First-principles data

crystal & symmetry & system & functional & computed E_g [eV] \\
\hline
monoclinic HgAg2SiS3Te(010) slab & Cm, #8 & 4.0 Å thin film & DFT-HSE06 & 2.42 \\